Calculated properties

La₂Co₂Al in Immm, #71
functional: AM05
density of states within about 0.2 eV of the Fermi level: 0.841 states/eV per atom

PtAu₂Cu in Cmmm, #65
functional: DFT-PBEsol
density of states within about 0.2 eV of the Fermi level: 0.344 states/eV per atom
mean Fermi velocity: 7.665 10⁵ m/s
shear modulus (Hill average): 46.88 GPa
Young's modulus (Hill average): 130.4 GPa
Drude plasma energy (mean over directions): 6.657 eV
resistivity times mean free path, ρλ (mean over directions): 10.16 10⁻¹⁶ Ω m²

TaMoIr10 in C2/m
functional: r2SCAN+rVV10
energy of formation: -0.34 eV per atom

KRb3Br3ClF4 in Amm2
functional: DFT (LDA)
remark: doubtful: it includes the strain energy of another functional's geometry
energy of mixing from KRb3Cl4F4 and KRb3Br4F4 in the Amm2 structure: 3.541 meV/atom

NiCuSn₄ in P4/mmm, #123
functional: SevenNet-0 (machine-learned potential)
shear modulus (Hill average): 13.48 GPa
Young's modulus (Hill average): 37.73 GPa
elastic constant C11: 82.55 GPa
elastic constant C12: 59.12 GPa
elastic constant C13: 48.93 GPa
elastic constant C33: 85.82 GPa

BaTiAs₂O₈ in P3̄, #147
functional: DFT-PBEsol
elastic constant C33: 66.26 GPa
elastic constant C44: 32.28 GPa
Poisson's ratio (Hill average): 0.209
longitudinal speed of sound in a polycrystal: 4.276 km/s
transverse speed of sound in a polycrystal: 2.594 km/s
elastic Debye temperature: 351.5 K

Ca₂RhNiZn in Imm2, #44, 3 GPa
functional: DFT-PBEsol
calculated band gap: 0.00 eV

MgSe2 in Pnnm, on the lattice of MgTe2
functional: DFT-HSE06
remark: without LO-TO splitting
top optical phonon: 252 cm⁻¹

CaEu₅Zn₄Ga₂ in I4/mmm, #139
functional: DFT-r2SCAN
density of states within about 0.4 eV of the Fermi level: 1.930 states/eV per atom
spin polarisation near the Fermi level: 70.30 %
shear modulus (Hill average): 23.00 GPa
Young's modulus (Hill average): 57.33 GPa
highest zone-centre vibration of the computed cell: 164.6 cm⁻¹
largest spin moment on one atom: 6.948 μB

Na2Pt2P2S7O in Cm
functional: DFT-r2SCAN
remark: doubtful
mean electron mass: 0.88 electron masses

LaAu₅ in P4/mmm, #123
functional: DFT-HSE06
remark: without LO-TO splitting
top optical phonon: 125 cm⁻¹

LaPt₂Ge₂ in I4/mmm, #139
functional: DFT (LDA)
calculated band gap: 0.00 eV
measured: LaPt2Ge2 (P21/c): band gap = 0 eV (a metal, no gap)

CdHg₃S₄ in P4̄3m, #215
functional: DFT-r2SCAN
volume: 25.9 Å³ per atom

Ge₂Si in P3m1, #156, (0001) in-plane biaxial strain of -1.5%
functional: GW (G0W0 from HSE06)
calculated band gap: 0.99 eV

TiZrC in R3̄m, #166
functional: DFT-r2SCAN
density of states within about 0.2 eV of the Fermi level: 0.589 states/eV per atom
Drude plasma energy (mean over directions): 3.603 eV
Drude plasma energy (in the basal plane): 3.996 eV
Drude plasma energy (along c): 2.645 eV
resistivity times mean free path, ρλ (mean over directions): 14.84 10⁻¹⁶ Ω m²
resistivity times mean free path, ρλ (in the basal plane): 12.28 10⁻¹⁶ Ω m²

Mg₃HgS₄ in P4̄3m, #215, (110) in-plane biaxial strain of +2%
functional: EV93
calculated smallest direct gap: 2.331 eV